With r2SCAN, we obtain for Mg8Pt6Sb in R-3, rhombohedral a mean Bader charge (Mg) of 1.58 e, a mean Bader charge (Pt) of -2.17 e and a mean Bader charge (Sb) of 0.40 e.

Calculations on Ca3MnAl3Si2 in P-62m, hexagonal with r2SCAN yield a mean Bader charge (Ca) of 1.31 e, a mean Bader charge (Mn) of -0.82 e, a mean Bader charge (Al) of 0.40 e and a mean Bader charge (Si) of -2.16 e.

With r2SCAN, we obtain for Ca2Pt3CuSb4 in P-4m2, tetragonal a mean Bader charge (Ca) of 1.48 e, a mean Bader charge (Pt) of -1.19 e, a mean Bader charge (Cu) of -0.02 e and a mean Bader charge (Sb) of 0.16 e.

Calculations on Sr2RhPtZn in Imm2, orthorhombic with r2SCAN yield a mean Bader charge (Sr) of 1.29 e, a mean Bader charge (Rh) of -1.13 e, a mean Bader charge (Pt) of -1.44 e and a mean Bader charge (Zn) of -0.02 e.

Calculations on NiRhPdSn in I-4m2, tetragonal with r2SCAN yield a mean Bader charge (Ni) of 0.18 e, a mean Bader charge (Rh) of -0.51 e, a mean Bader charge (Pd) of -0.44 e and a mean Bader charge (Sn) of 0.78 e.

Calculations on YScMgRu in P4mm, tetragonal with r2SCAN yield a mean Bader charge (Y) of 1.34 e, a mean Bader charge (Sc) of 1.36 e, a mean Bader charge (Mg) of -0.23 e and a mean Bader charge (Ru) of -2.47 e.

Calculations on CeMgPN in R-3m, rhombohedral with r2SCAN yield a mean Bader charge (Ce) of 1.99 e, a mean Bader charge (Mg) of 1.61 e, a mean Bader charge (P) of -2.12 e and a mean Bader charge (N) of -1.47 e.

Calculations on PuZnPO in R-3m, rhombohedral with r2SCAN yield a mean Bader charge (Pu) of 1.94 e, a mean Bader charge (Zn) of 0.64 e, a mean Bader charge (P) of -1.24 e and a mean Bader charge (O) of -1.34 e.

With r2SCAN, we obtain for La2Zn6Ga3 in P-62m a mean Bader charge (La) of 1.45 e, a mean Bader charge (Zn) of -0.16 e and a mean Bader charge (Ga) of -0.65 e.

With r2SCAN, we obtain for Na9Sn4 in P6_3/mmc, hexagonal a mean Bader charge (Na) of 0.76 e and a mean Bader charge (Sn) of -1.70 e.

Calculations on In5I4Cl in I4, tetragonal with r2SCAN+rVV10 yield a mean Bader charge (In) of 0.64 e, a mean Bader charge (I) of -0.61 e and a mean Bader charge (Cl) of -0.76 e.

With r2SCAN, we obtain for Ni2In3 in P-3m1, trigonal a mean Bader charge (Ni) of -0.45 e and a mean Bader charge (In) of 0.30 e.